Formula; Symmetry; Method; Computed direct gap E_g^dir [eV]; Computed E_g (with SOC) [eV]
triclinic C14H10O2; P-1; HSE06; 2.90; 2.83
KAg2YCl6; R3; HSE06; 4.08; 4.03
monoclinic Cs2CeSnSe4; P2/m; r²SCAN+rVV10; 0.28; 0.14
monoclinic AuBrF2; C2/m; r²SCAN+rVV10; 1.70; 1.55